First-principles data

We ran DFT-r2SCAN on LiSi2As3 (Cc) (temperature: 300, grain: 50) and found that its largest principal value of the r2SCAN BTE lattice thermal conductivity tensor at 300 K is 17.35 W/(m·K), its κL (avg., isotopically pure, 300 K, r2SCAN-BTE) is 15.56 W/(m·K), its r2SCAN BTE 4ph share of heat-carrying phonon scattering at T = 300 K is 11 %, its MFP below which phonons contribute 50% of κ_lat at 300 K (r²SCAN, BTE) is 167.0 nm and its κL/κL,bulk for a grain size of 50 nm (r2SCAN, 300 K) is 33 %. We ran DFT-r2SCAN on La2O2Te (I4/mmm) (temperature: 300) and found that its largest principal value of the r2SCAN BTE lattice thermal conductivity tensor at 300 K is 9.78 W/(m·K), its lowest directional κL at 300 K (r2SCAN) is 4.21 W/(m·K), its lattice thermal conductivity anisotropy κ_max/κ_min at 300 K (r2SCAN) is 2.3, its κL (avg., isotopically pure, 300 K, r2SCAN-BTE) is 8.08 W/(m·K), its average frequency-normalised phonon broadening at 300 K at the r2SCAN level is 1.6 % and its r2SCAN BTE 4ph share of heat-carrying phonon scattering at T = 300 K is 12 %. We ran DFT-r2SCAN on MgNb2O4 (Pmma) (temperature: 300) and found that its largest principal value of the r2SCAN BTE lattice thermal conductivity tensor at 300 K is 38.32 W/(m·K), its lowest directional κL at 300 K (r2SCAN) is 8.85 W/(m·K), its lattice thermal conductivity anisotropy κ_max/κ_min at 300 K (r2SCAN) is 4.3, its κL (avg., isotopically pure, 300 K, r2SCAN-BTE) is 25.72 W/(m·K), its average frequency-normalised phonon broadening at 300 K at the r2SCAN level is 0.7 % and its ratio of coherence conductivity κc to total lattice thermal conductivity κL at 300 K (BTE with the r2SCAN functional) is 1 %. We ran DFT-r2SCAN on Pb2YSbO6 (C2/c) (temperature: 300) and found that its largest principal value of the r2SCAN BTE lattice thermal conductivity tensor at 300 K is 1.55 W/(m·K), its minimum over directions of the lattice thermal conductivity κl at 300 K from r2SCAN Boltzmann transport is 1.28 W/(m·K), its anisotropy factor κ_lat(max)/κ_lat(min) at T = 300 K from the BTE with the r2SCAN meta-GGA is 1.21, its κL (avg., isotopically pure, 300 K, r2SCAN-BTE) is 1.41 W/(m·K), its average frequency-normalised phonon broadening at 300 K at the r2SCAN level is 5.2 % and its off-diagonal share of κ_lat at 300 K with the r2SCAN meta-GGA is 34 %. We ran DFT-r2SCAN on Cs2SnAs2 (Ibam) (temperature: 300) and found that its largest principal value of the r2SCAN BTE lattice thermal conductivity tensor at 300 K is 1.28 W/(m·K), its κL (avg., isotopically pure, 300 K, r2SCAN-BTE) is 0.69 W/(m·K), its r2SCAN BTE 4ph share of heat-carrying phonon scattering at T = 300 K is 14 % and its MFP below which phonons contribute 50% of κ_lat at 300 K (r²SCAN, BTE) is 6.7 nm. We ran DFT-r2SCAN on Be2TiO4 (P2_12_12) (temperature: 300) and found that its largest principal value of the r2SCAN BTE lattice thermal conductivity tensor at 300 K is 13.69 W/(m·K), its minimum over directions of the lattice thermal conductivity κl at 300 K from r2SCAN Boltzmann transport is 10.25 W/(m·K), its anisotropy factor κ_lat(max)/κ_lat(min) at T = 300 K from the BTE with the r2SCAN meta-GGA is 1.34, its κL (avg., isotopically pure, 300 K, r2SCAN-BTE) is 12.62 W/(m·K), its average frequency-normalised phonon linewidth at 300 K (Boltzmann transport, r2SCAN) is 1.4 % and its ratio of coherence conductivity κc to total lattice thermal conductivity κL at 300 K (BTE with the r2SCAN functional) is 4 %. We ran DFT-r2SCAN on SmCuS2 (P2_1/c) (temperature: 300) and found that its largest principal value of the r2SCAN BTE lattice thermal conductivity tensor at 300 K is 1.89 W/(m·K), its κL (avg., isotopically pure, 300 K, r2SCAN-BTE) is 1.70 W/(m·K), its r2SCAN BTE 4ph share of heat-carrying phonon scattering at T = 300 K is 18 % and its MFP below which phonons contribute 50% of κ_lat at 300 K (r²SCAN, BTE) is 36.6 nm. We ran DFT-r2SCAN on Tl4Al3Ge3O12Cl (P-43n) (temperature: 300) and found that its largest principal value of the r2SCAN BTE lattice thermal conductivity tensor at 300 K is 0.92 W/(m·K), its κL (avg., isotopically pure, 300 K, r2SCAN-BTE) is 0.92 W/(m·K), its r2SCAN BTE 4ph share of heat-carrying phonon scattering at T = 300 K is 13 % and its MFP below which phonons contribute 50% of κ_lat at 300 K (r²SCAN, BTE) is 3.0 nm. We ran DFT-r2SCAN on WTeO6 (R-3) (temperature: 300) and found that its largest principal value of the r2SCAN BTE lattice thermal conductivity tensor at 300 K is 34.14 W/(m·K), its κL (avg., isotopically pure, 300 K, r2SCAN-BTE) is 28.02 W/(m·K), its r2SCAN BTE 4ph share of heat-carrying phonon scattering at T = 300 K is 3 % and its MFP below which phonons contribute 50% of κ_lat at 300 K (r²SCAN, BTE) is 43.8 nm. We ran DFT-r2SCAN on SrHgSn2O6 (Pmn2_1) (temperature: 300) and found that its largest principal value of the r2SCAN BTE lattice thermal conductivity tensor at 300 K is 1.86 W/(m·K), its minimum over directions of the lattice thermal conductivity κl at 300 K from r2SCAN Boltzmann transport is 1.56 W/(m·K), its anisotropy factor κ_lat(max)/κ_lat(min) at T = 300 K from the BTE with the r2SCAN meta-GGA is 1.19, its κL (avg., isotopically pure, 300 K, r2SCAN-BTE) is 1.69 W/(m·K), its average frequency-normalised phonon broadening at 300 K at the r2SCAN level is 5.1 % and its ratio of coherence conductivity κc to total lattice thermal conductivity κL at 300 K (BTE with the r2SCAN functional) is 34 %. We ran DFT-r2SCAN on Ra2MoO5 (Pna21) (temperature: 300) and found that its largest principal value of the r2SCAN BTE lattice thermal conductivity tensor at 300 K is 1.43 W/(m·K), its κL (avg., isotopically pure, 300 K, r2SCAN-BTE) is 1.16 W/(m·K), its r2SCAN BTE 4ph share of heat-carrying phonon scattering at T = 300 K is 6 % and its MFP below which phonons contribute 50% of κ_lat at 300 K (r²SCAN, BTE) is 16.6 nm. When Li12ScF15 (C2/m) (temperature: 300) is calculated with DFT-r2SCAN, the largest principal value of the r2SCAN BTE lattice thermal conductivity tensor at 300 K is 3.95 W/(m·K), the κL (avg., isotopically pure, 300 K, r2SCAN-BTE) is 3.56 W/(m·K), the r2SCAN BTE 4ph share of heat-carrying phonon scattering at T = 300 K is 12 % and the MFP below which phonons contribute 50% of κ_lat at 300 K (r²SCAN, BTE) is 8.9 nm. When LiTcN2 (P6_3/mmc) (temperature: 300) is calculated with DFT-r2SCAN, the largest principal value of the r2SCAN BTE lattice thermal conductivity tensor at 300 K is 61.72 W/(m·K), the lowest directional κL at 300 K (r2SCAN) is 6.91 W/(m·K), the lattice thermal conductivity anisotropy κ_max/κ_min at 300 K (r2SCAN) is 8.9, the κL (avg., isotopically pure, 300 K, r2SCAN-BTE) is 44.23 W/(m·K), the average frequency-normalised phonon broadening at 300 K at the r2SCAN level is 1.2 % and the ratio of coherence conductivity κc to total lattice thermal conductivity κL at 300 K (BTE with the r2SCAN functional) is 0.0 %. When Ga2SiAs2 (Imm2) (temperature: 300, grain: 50) is calculated with DFT-r2SCAN, the largest principal value of the r2SCAN BTE lattice thermal conductivity tensor at 300 K is 32.97 W/(m·K), the κL (avg., isotopically pure, 300 K, r2SCAN-BTE) is 27.53 W/(m·K), the r2SCAN BTE 4ph share of heat-carrying phonon scattering at T = 300 K is 8 %, the MFP below which phonons contribute 50% of κ_lat at 300 K (r²SCAN, BTE) is 295.4 nm and the κL/κL,bulk for a grain size of 50 nm (r2SCAN, 300 K) is 26 %. When Ho2O2(CN2) (P-3m1) is calculated with DFT-r2SCAN, the largest principal value of the r2SCAN BTE lattice thermal conductivity tensor at 300 K is 10.68 W/(m·K), the MFP below which phonons contribute 50% of κ_lat at 300 K (r²SCAN, BTE) is 28.4 nm, the κL (avg., isotopically pure, 300 K, r2SCAN-BTE) is 9.03 W/(m·K) and the r2SCAN BTE 4ph share of heat-carrying phonon scattering at T = 300 K is 13 %. We ran DFT-r2SCAN on B-Ta2O5 (temperature: 300) and found that its largest principal value of the r2SCAN BTE lattice thermal conductivity tensor at 300 K is 11.66 W/(m·K), its κL (avg., isotopically pure, 300 K, r2SCAN-BTE) is 9.04 W/(m·K), its r2SCAN BTE 4ph share of heat-carrying phonon scattering at T = 300 K is 4 % and its MFP below which phonons contribute 50% of κ_lat at 300 K (r²SCAN, BTE) is 39.2 nm. When BiCd2VO6 (Cmc2_1) (temperature: 300) is calculated with DFT-r2SCAN, the largest principal value of the r2SCAN BTE lattice thermal conductivity tensor at 300 K is 2.78 W/(m·K), the κL (avg., isotopically pure, 300 K, r2SCAN-BTE) is 2.05 W/(m·K), the r2SCAN BTE 4ph share of heat-carrying phonon scattering at T = 300 K is 9 % and the MFP below which phonons contribute 50% of κ_lat at 300 K (r²SCAN, BTE) is 18.7 nm. When K2ZnO2 (I4/mmm) (temperature: 300) is calculated with DFT-r2SCAN, the largest principal value of the r2SCAN BTE lattice thermal conductivity tensor at 300 K is 4.54 W/(m·K), the minimum over directions of the lattice thermal conductivity κl at 300 K from r2SCAN Boltzmann transport is 3.08 W/(m·K), the anisotropy factor κ_lat(max)/κ_lat(min) at T = 300 K from the BTE with the r2SCAN meta-GGA is 1.47, the κL (avg., isotopically pure, 300 K, r2SCAN-BTE) is 3.62 W/(m·K), the average frequency-normalised phonon linewidth at 300 K (Boltzmann transport, r2SCAN) is 4.1 % and the MFP below which phonons contribute 50% of κ_lat at 300 K (r²SCAN, BTE) is 12.2 nm. We ran DFT-r2SCAN on CaTiO3 (R3c) (temperature: 300) and found that its largest principal value of the r2SCAN BTE lattice thermal conductivity tensor at 300 K is 5.28 W/(m·K), its minimum over directions of the lattice thermal conductivity κl at 300 K from r2SCAN Boltzmann transport is 4.91 W/(m·K), its anisotropy factor κ_lat(max)/κ_lat(min) at T = 300 K from the BTE with the r2SCAN meta-GGA is 1.07, its κL (avg., isotopically pure, 300 K, r2SCAN-BTE) is 5.05 W/(m·K), its average frequency-normalised phonon linewidth at 300 K (Boltzmann transport, r2SCAN) is 3.4 % and its ratio of coherence conductivity κc to total lattice thermal conductivity κL at 300 K (BTE with the r2SCAN functional) is 17 %. We ran DFT-r2SCAN on KBiO3 (Cmcm) (temperature: 300) and found that its largest principal value of the r2SCAN BTE lattice thermal conductivity tensor at 300 K is 20.05 W/(m·K), its lowest directional κL at 300 K (r2SCAN) is 2.57 W/(m·K), its lattice thermal conductivity anisotropy κ_max/κ_min at 300 K (r2SCAN) is 7.8, its κL (avg., isotopically pure, 300 K, r2SCAN-BTE) is 11.01 W/(m·K), its average frequency-normalised phonon broadening at 300 K at the r2SCAN level is 2.1 % and its r2SCAN BTE 4ph share of heat-carrying phonon scattering at T = 300 K is 7 %. When rocksalt NaI (temperature: 300) is calculated with r2SCAN+rVV10, the largest principal value of the r2SCAN BTE lattice thermal conductivity tensor at 300 K is 2.15 W/(m·K), the minimum over directions of the lattice thermal conductivity κl at 300 K from r2SCAN Boltzmann transport is 2.15 W/(m·K), the anisotropy factor κ_lat(max)/κ_lat(min) at T = 300 K from the BTE with the r2SCAN meta-GGA is 1.00, the κL (avg., isotopically pure, 300 K, r2SCAN-BTE) is 2.15 W/(m·K), the average frequency-normalised phonon linewidth at 300 K (Boltzmann transport, r2SCAN) is 7.6 % and the ratio of coherence conductivity κc to total lattice thermal conductivity κL at 300 K (BTE with the r2SCAN functional) is 3 %. We ran DFT-r2SCAN on KNaTa2S4 (P-3m1) (temperature: 300) and found that its largest principal value of the r2SCAN BTE lattice thermal conductivity tensor at 300 K is 23.37 W/(m·K), its lowest directional κL at 300 K (r2SCAN) is 3.55 W/(m·K), its lattice thermal conductivity anisotropy κ_max/κ_min at 300 K (r2SCAN) is 6.6, its κL (avg., isotopically pure, 300 K, r2SCAN-BTE) is 16.97 W/(m·K), its average frequency-normalised phonon broadening at 300 K at the r2SCAN level is 0.7 % and its ratio of coherence conductivity κc to total lattice thermal conductivity κL at 300 K (BTE with the r2SCAN functional) is 0.0 %. When marcasite FeTe2 (Pnnm) is calculated with DFT-r2SCAN, the largest principal value of the r2SCAN BTE lattice thermal conductivity tensor at 300 K is 19.41 W/(m·K), the MFP below which phonons contribute 50% of κ_lat at 300 K (r²SCAN, BTE) is 90.2 nm, the κL (avg., isotopically pure, 300 K, r2SCAN-BTE) is 19.80 W/(m·K) and the r2SCAN BTE 4ph share of heat-carrying phonon scattering at T = 300 K is 3 %. When Rb2TaNbO6 (Ima2) (temperature: 300) is calculated with DFT-r2SCAN, the largest principal value of the r2SCAN BTE lattice thermal conductivity tensor at 300 K is 2.09 W/(m·K), the κL (avg., isotopically pure, 300 K, r2SCAN-BTE) is 1.99 W/(m·K), the r2SCAN BTE 4ph share of heat-carrying phonon scattering at T = 300 K is 18 % and the MFP below which phonons contribute 50% of κ_lat at 300 K (r²SCAN, BTE) is 3.6 nm.